DFT results

Within B2GP-PLYP-D3(BJ)//ωB97X-D3(BJ), Br atom elimination from PtBr2(CO) upon gas-phase electron capture to leave the PtBr(CO)⁻ anion (remark: not checked against measurements) is found to have a thermochemical threshold energy at 0 K of -1.59 eV.

the (11-20)-plane 180° domain wall of wz-Al0.500Sc0.250Y0.250N (the armchair inversion boundary, one random arrangement of 240 sites) was studied in LDA on r²SCAN+rVV10 geometries (remark: not checked against measurements), where its wall energy equals 163 mJ/m² and its mean barrier for the wall to move one step, held flat equals 116 mJ/m².

Within r²SCAN, an In atom (bonded to 5 O; 2.68 Å from the defect) at interstitial H (charge +1; as a hydroxyl; nearest metals Zn at 2.2 Å, Ga at 2.5 Å, In at 2.7 Å, In at 2.7 Å and In at 2.7 Å) in In-Ga-Zn oxide (amorphous, 5:1:3 metal atomic ratio) (remark: not checked against measurements; a learned potential made the glass; the structure isn't a minimum in HSE06; without the cell's charged background, about 0.2 eV higher per unit of positive charge; with the core hole its sign may differ) is found to have an initial-state In 1s binding-energy shift (relative to its element's mean in the defect-free film) of 0.59 eV and an initial-state In 1s binding-energy shift (relative to the same atom without the defect) of 0.40 eV.

Within PBEsol on HSE06 geometries, a germanium substitutional adjacent to the hydrogen interstitial (Ge_Si–H_i) in diamond cubic Si (charge 0, spin 1/2, about C3v symmetry, nucleus: Si with 4 Si at 2.33 to 2.36 Å, 3.52 Å from the atom with the most spin, mean of 3 alike) (remark: this charge is never the stable one; probably depends on the cell's size) is found to have a net spin on the atom (in its Voronoi cell) of 0.014 electrons.